Simulation summary

* β-carborundum, Cu atom occupying a Si lattice site (Cu_Si), charge state 0, 3 unpaired spins: hybrid DFT (HSE06) (remark: from a small supercell, whose images affect the defect strongly) interatomic separation r(Cu-C) for the 4 C atoms closest to Cu 2.01 Å, k_stretch(Cu–C) for the 4 nearest C atoms 4.0 eV/Å²